Calculations on the reaction O-HfCl(OH)2* + H2O → O-Hf(OH)3* + HCl (co-reactant's ligand exchange; following O-H* + HfCl4 → O-HfCl3* + HCl and then O-HfCl3* + H2O → O-HfCl2(OH)* + HCl and then O-HfCl2(OH)* + H2O → O-HfCl(OH)2* + HCl; the grafted Hf is bonded to one O and one OH of the surface) on OH-terminated α-cristobalite SiO₂(101), 4.9 single SiOH/nm² (1.63 nm² surface cell) with r2SCAN+rVV10 yield a zero-point correction to the adsorption energy before reaction of 0.10 eV and a zero-point correction to the reaction energy (from the separated reactants to the separated products) of -0.09 eV.